We ran HSE06-D3(BJ)//r2SCAN+rVV10 with a ωB97M-V cluster correction on the reaction O-H* + ZrCp(NMe2)3 → O-Zr(NMe2)3* + CpH (first ligand exchange) on α-cristobalite SiO2(101) with 4.9 single silanols per nm² (1.63 nm² cell) (remark: r2SCAN+rVV10 missed its lab check on barriers; a barrierless path may exist; a higher saddle may lie on the way; includes a rearrangement after desorption) and found that its overall Ea (max. rise from any state to a later state, incl. desorption) is 1.03 eV.

We ran BEEF-vdW on rescaled rev-vdW-DF2 geometries on S out-diffusion at the Ti(0001) surface (S areal density 1.9 nm⁻², from the energetically preferred site 2.15–4.3 Å below the surface to that in the top 2.15 Å) (remark: not checked against measurements; magnetic, but relaxed without spin) and found that its overall activation barrier Ea (not ZPE-corrected) is 1.58 eV.

When F diffusion into the Ni/Si-terminated NiSi(111) surface (axis order b < a < c, weakest-bound atom of the adsorbed F layer, 10.4 nm⁻² or 8 per cell, with the others on the surface, most stable surface site to most stable site (depth ≤ 2.15 Å)) is calculated with r2SCAN+rVV10 on rescaled rev-vdW-DF2 geometries (remark: not checked against measurements; metastable, as a structure with a displaced host atom lies lower; the saddle leads to a state with another adatom moved), the overall activation barrier Ea (not ZPE-corrected) is 3.53 eV.

When the reaction O-H* + Hf(NEtMe)4 → O-Hf(NEtMe)3* + HNEtMe (first ligand exchange) on hydroxylated monoclinic ZrO2(-111), with 2.3 terminal OH, 2.3 bridging OH and 2.3 H2O per nm² (1.33 nm² cell) is calculated with r2SCAN+rVV10 (remark: this method missed its lab check on barriers; a higher saddle may lie on the way; the path ends above the lowest product, and the step's own rise may be far lower; the saddle covers only a later part of the step), the effective energy barrier including the desorption step (largest climb from any state to any later state) is 0.57 eV.

When outdiffusion of sulfur at the NiSi2(111) surface with Si termination (S_sub → S_ads at 2.0 atoms nm⁻², minimum-energy sites, subsurface site taken within the first 2.58 Å) is calculated with rev-vdW-DF2 (remark: not checked against measurements; a host atom moved far off its site; metastable, as a structure with a displaced host atom lies lower; the saddle leads to a state with a displaced host atom), the overall activation barrier Ea (not ZPE-corrected) is 0.10 eV, the shift in activation energy due to zero-point vibrations is -0.03 eV and the pre-exponential factor at 300 °C is 8.3e+12 s⁻¹.

We ran RPBE on rescaled rev-vdW-DF2 geometries on outward diffusion of H at the Mo(111) surface (the most weakly bound atom of an adsorbed layer of 15.5 H atoms/nm² (8 per cell), with the others left on the surface, from its most stable site up to 2.15 Å deep to that on the surface) (remark: not checked against measurements; a lower route may have been missed) and found that its overall activation barrier Ea (not ZPE-corrected) is 0.15 eV.

We ran rev-vdW-DF2//r2SCAN+rVV10 on the ligand transfer F* + Htfac → tfac* + HF (tfac = trifluoroacetylacetonate), which hands tfac to a top Hf atom (originally bonded to 5 F and 3 O) on fluorinated m-HfO2(-111), F areal density 18.3 × 10¹⁴ cm⁻² (lateral cell area of 1.31 nm²) (remark: r2SCAN+rVV10 missed its lab check on barriers; includes a rearrangement after desorption; the barrier may be largely the molecule's release from another site; the starting site has a lower form; the surface is metastable, as it has a lower form) and found that its overall activation barrier including product desorption (maximum energy increase from any state to a subsequent one) is 1.61 eV.

When penetration of atomic chlorine into the silicon-terminated (112) surface of tetragonal-phase WSi2 (1.2 Cl atoms/nm², from the most stable surface site to the most stable site 2.15–4.3 Å below the surface) is calculated with BEEF-vdW on rescaled rev-vdW-DF2 geometries (remark: not checked against measurements; the saddle leads to a state with a displaced host atom), the overall activation barrier Ea (not ZPE-corrected) is 10.26 eV.

We ran RPBE//r2SCAN+rVV10 on the etch step (*F)(*O)2(*OH)GaF2 → the surface without it + GaF3(g) (GaF3 leaving; once the site has reacted with 3 HF) on bare β-Ga2O3(010) (1.37 nm² cell) (remark: not checked against measurements; it's only for a move to another site; other bonds change too; the saddle may be that of another motion; the surface is metastable, as it has a lower form) and found that its overall Ea (max. rise from any state to a later one, incl. desorption) is 1.74 eV.

We ran rev-vdW-DF2//r2SCAN+rVV10 on the reaction O-H* + Hf(NMe2)4 → O-Hf(NMe2)3* + HNMe2 (first ligand exchange) on hydroxylated (0001) surface of hexagonal La2O3 with 10.0 OH groups per nm² (1.20 nm² slab cell) (remark: r2SCAN+rVV10 missed its lab check on barriers; the path ends above the lowest product, and the step's own rise may be far lower) and found that its effective energy barrier including the desorption step (largest climb from any state to any later state) is 0.47 eV.

When H diffusion into the Si/Ti-terminated Ti5Si3(0001) surface (10.4 H/nm² adlayer (5/cell), weakest-bound atom, subsurface ≤ 2.15 Å deep → 2.15–4.3 Å deep, most stable site of each range, rest on the surface) is calculated with RPBE on rescaled rev-vdW-DF2 geometries (remark: not checked against measurements), the overall activation barrier Ea (not ZPE-corrected) is 0.31 eV.

We ran BEEF-vdW on rescaled rev-vdW-DF2 geometries on inward diffusion of Cl at the Si-terminated PtSi(011) surface (axes b < a < c, 1.3 Cl atoms/nm², from its most stable site on the surface to that 2.37 to 4.73 Å deep) (remark: not checked against measurements; the saddle leads to a state with a displaced host atom) and found that its overall activation barrier Ea (not ZPE-corrected) is 6.81 eV.